Calculations on Sc2TiSnO6 (space group No. 11) with r2SCAN+rVV10 yield a net magnetization of 0.00 μB per atom.